DFT results

formula & case & theory & remark & harmonic frequency ω [cm-1] & anharmonic vibrational frequency in the Morse approximation [cm-1] & ω$_{harm}$ (D in place of H) [cm-1] \\
\hline
(101) surface of α-cristobalite SiO$_{2}$ with 4.9 Q³ silanols/nm² & band of the C-H stretch of CH2 bonded to C and N (the lower in wavenumber of 2 such; one mode per cell) at the reacting site before the step O-Hf(NEtMe)(OH)2* + H2O → O-Hf(OH)3* + HNEtMe (earlier: Hf(NEtMe)4 binds at O-H and loses NEtMe as HNEtMe, then H2O replaces the grafted group's NEtMe with OH, releasing HNEtMe (twice)), 1.6 nm² cell & r2SCAN+rVV10 & such values missed their lab check in r2SCAN+rVV10 & 2953 & 2822 & 2154 \\